| crystal | symmetry | theory | result |
|---|---|---|---|
| Cd2Sb2O7 | Imma | DFT-r2SCAN | Fröhlich α (electrons) 1.52; Eb (electron polaron) 76 meV; polaron effective mass m*p (electron) 0.30 mₑ; αh 4.61; h⁺ polaron binding energy 240 meV; polaron-renormalised hole mass 6.7 mₑ |
| Ba2Zn(BO3)2 | R-3m | DFT-r2SCAN | Fröhlich α (electrons) 2.42; Eb (electron polaron) 132 meV; polaron effective mass m*p (electron) 0.75 mₑ; αh 4.74; h⁺ polaron binding energy 258 meV; average longitudinal optical (LO) phonon energy 53 meV |
| RbAu | Pm-3m | DFT-r2SCAN | Fröhlich α (electrons) 1.29; Eb (electron polaron) 15 meV; polaron effective mass m*p (electron) 0.34 mₑ; αh 1.01; h⁺ polaron binding energy 11 meV; polaron-renormalised hole mass 0.22 mₑ |
| Ba3Sn2P4 | P2_1/c | r2SCAN+rVV10 and r2SCAN | Fröhlich α (electrons) 0.902; Eb (electron polaron) 25 meV; polaron effective mass m*p (electron) 0.50 mₑ; αh 1.43; h⁺ polaron binding energy 40 meV; average longitudinal optical (LO) phonon energy 28 meV |
| Ba4OBr6 | P6_3mc | r2SCAN+rVV10 and r2SCAN | Fröhlich α (electrons) 2.58; Eb (electron polaron) 62 meV; polaron effective mass m*p (electron) 0.60 mₑ; average longitudinal optical (LO) phonon energy 23 meV |
| InAlN2 | I-42d | DFT-r2SCAN | Fröhlich α (electrons) 0.475; Eb (electron polaron) 40 meV; polaron effective mass m*p (electron) 0.23 mₑ; αh 1.17; h⁺ polaron binding energy 99 meV; average longitudinal optical (LO) phonon energy 83 meV |
| Ag3InTiSe4 | P-43m | r2SCAN+rVV10 and r2SCAN | Fröhlich α (electrons) 1.40; Eb (electron polaron) 23 meV; polaron effective mass m*p (electron) 1.6 mₑ; αh 1.08; h⁺ polaron binding energy 18 meV; polaron-renormalised hole mass 0.86 mₑ |
| TmCuS2 | Pnma | DFT-r2SCAN | Fröhlich α (electrons) 1.37; Eb (electron polaron) 46 meV; polaron effective mass m*p (electron) 0.96 mₑ; αh 1.40; h⁺ polaron binding energy 47 meV; polaron-renormalised hole mass 1.1 mₑ |